DFT results

We ran DFT-LDA on As substituting for O (3-fold site) in ZrGeO4 (space group F222) (under +1.5% of biaxial strain in the (110) plane (on the ordered crystal's own axes), 1 in 20) and found that its total spin magnetic moment of the cell is 1 μ_B and its maximum spin magnetic moment on a single atom is 0.315 μ_B.

We ran DFT (PBEsol) on a Vac<sub>Ti</sub> (q = 0) center in titania-II (cell size N<sub>atoms</sub> = 24) and found that its total spin magnetic moment of the cell is 4 μ_B and its maximum spin magnetic moment on a single atom is 0.395 μ_B.

When a Mo<sub>Cr</sub> (q = 0) center in CrMoCN (space group #25) (cell size N<sub>atoms</sub> = 32) is calculated with DFT (PBE) (remark: doubtful), the total spin magnetic moment of the cell is 0.948 μ_B.

We ran PBE+D3(BJ) on a Sb<sub>Se</sub> center (site 1 of 2) in Al<sub>2</sub>Se<sub>2</sub>ClBr (space group #25) (ε<sub>biaxial</sub> = -1.2%, strain plane (001) in the ordered-cell basis, Sb doping level 12.5%) (remark: doubtful: the moment doesn't fit the electron count, so bands are partly filled on this k-mesh) and found that its total spin magnetic moment of the cell is 0.556 μ_B and its maximum spin magnetic moment on a single atom is 0.097 μ_B.

We ran r2SCAN meta-GGA on a Vac<sub>Mg</sub> (q = 0) center (site 3 of 3) in MgZnO<sub>2</sub> (space group #156) (cell size N<sub>atoms</sub> = 36) and found that its total spin magnetic moment of the cell is 2 μ_B and its maximum spin magnetic moment on a single atom is 0.327 μ_B.

We ran PBE0 on a Vac<sub>Sn</sub> (q = 0) center in cadmium metastannate (CdSnO<sub>3</sub>) (space group #155) (cell size N<sub>atoms</sub> = 30) and found that its total spin magnetic moment of the cell is 4 μ_B and its maximum spin magnetic moment on a single atom is 0.549 μ_B.

We ran r2SCAN meta-GGA on Fe substituting for Ga (site 1 of 3) in Ga3AlN4 (space group Cm) (1 in 12) and found that its total spin magnetic moment of the cell is 5 μ_B and its maximum spin magnetic moment on a single atom is 3.603 μ_B.

We ran DFT (PBEsol) on a Bi<sub>Zr</sub> center in K2NiF4-type Ba<sub>2</sub>ZrO<sub>4</sub> (substitution level 1/5) and found that its total spin magnetic moment of the cell is 1 μ_B and its maximum spin magnetic moment on a single atom is 0.190 μ_B.

We ran MS2 on Pb substituting for In in InAlO3 (space group R32) (1 in 8) and found that its total spin magnetic moment of the cell is 0.926 μ_B and its maximum spin magnetic moment on a single atom is 0.196 μ_B.

We ran DFT (PBEsol) on an Al<sub>W</sub> (q = 0) center (next to 8 Al and 4 Ni) in W<sub>2</sub>NiAl<sub>5</sub> (space group #123) (cell size N<sub>atoms</sub> = 32) (remark: doubtful) and found that its total spin magnetic moment of the cell is 0.002 μ_B.

When a N<sub>O</sub> center in cubic strontium titanium oxide (dopant: N, 8.33%) is calculated with DFT (PBEsol), the total spin magnetic moment of the cell is 1 μ_B and the maximum spin magnetic moment on a single atom is 0.423 μ_B.

We ran AM05 on a neutral H interstitial in rutile MnF2 (space group P42/mnm) (24-atom cell) (remark: doubtful: the cell's symmetry or starting geometry may have kept it from a lower structure) and found that its total spin magnetic moment of the cell is 0.162 μ_B.